Task: estimate the DFT (PBEsol) result for Al2 Mo1 (space group Fm-3m) (remark: doubtful).
Answer: largest single-site spin moment (m_max) 0.577 Bohr magnetons

Task: estimate the DFT (r2SCAN) result for Al2 Co1 Ru1 (space group P4/mmm).
Answer: average DOS within approximately ±0.2 eV of the Fermi level 0.456 states/eV per atom and average band velocity magnitude at E_F 4.759 10⁵ m/s

Q: What does DFT (PBE) give for C1 V1 W1 (space group Pmn2_1) (+1.6% strain along [100], no Poisson relaxation)?
A: The average DOS within approximately ±0.2 eV of the Fermi level is 0.544 states/eV per atom, the strain energy per atom is 4.204 meV per atom and the uniaxial normal stress (compression negative) is 7.373 GPa.

Task: estimate the DFT (PBE) result for Ir2 Ni1 Pt1 Si4 (space group Pm) (biaxially strained by -1.6% in the (100) plane) (remark: doubtful).
Answer: strain energy per atom 7.816 meV per atom

Task: estimate the SevenNet-0 (machine-learned potential) result for Ca1 H6 K1 Lu1 (space group P-6m2) (remark: without LO-TO splitting).
Answer: highest optical phonon frequency at Γ 1608 cm-1

Task: estimate the DFT (PBEsol) result for Hf1 O2 (space group P4_2/nmc) (uniaxially strained by -2% along [001]).
Answer: average lateral strain 0.232 %

Q: What does DFT (PBEsol) give for C3 Ge2 Pb1 (space group P3m1) (with the lattice vectors of PbSi2C3) (remark: doubtful; without LO-TO splitting)?
A: The highest optical phonon frequency at Γ is 835 cm-1.

Q: What does WC give for Ru2Rh3Co3 (space group P3m1) (+3% biaxial strain in the (0001) plane)?
A: The average DOS within approximately ±0.2 eV of the Fermi level is 1.298 states/eV per atom, the spin polarization near E_F is -22.36 % and the largest single-site spin moment (m_max) is 1.859 Bohr magnetons.